DFT results

WRh2Al [P4/mmm]
functional: DFT-LDA
elastic Debye temperature: 481.6 K

BaCaCuZn4Ge3 [P-4m2], -1.5% biaxial strain in the (001) plane
functional: DFT (PBEsol)
volume: 18.9 Å³ per atom